DFT results

Within a symmetry test for polarity (on r²SCAN+rVV10's structure), CuZn$_2$GaTe$_4$ (copper zinc gallium telluride) in I$\bar{4}$2m is found to have an ideal switching field of 0 MV/cm.
A (100) slab of Zr$_4$Ru intermetallic in I4/m was studied in r2SCAN, where its surface energy per unit area equals 1.77 J/m2.
MoOBr3 in P21/c was studied in r²SCAN+U+rVV10, where its modulus of rigidity (G) equals 12 GPa and its modulus of elasticity equals 30 GPa.
A (110) slab of chromium tantalate (CrTaO$_4$) in I4$_1$md was studied in r2SCAN, where its surface energy per unit area equals 1.45 J/m2.
CuInSiTe$_4$ in I$\bar{4}$ was studied in r²SCAN+rVV10, where its E$_{form}$ equals -0.22 eV/atom.
Ti2Cu in I4/mmm was studied in r²SCAN, for the best-conducting or the mean polarisation (remark: above a zero of ε1 at 0.47 eV that is too damped to count), where its lowest plasmon excitation energy (polarization-averaged or polarized along the best-conducting direction) equals 15.49 eV.
Within r²SCAN+rVV10, 1T-titanium diselenide is found to have an E$_{form}$ of -1.30 eV/atom.
Al$_2$V$_2$O$_7$ (aluminum vanadium oxide) in C2/c was studied in r²SCAN+U, where its computed smallest direct band-gap energy E$_g$,dir equals 1.02 eV.